DFT results

Ta3Si in I-4
functional: r2SCAN meta-GGA
net moment: 0.00 μB/atom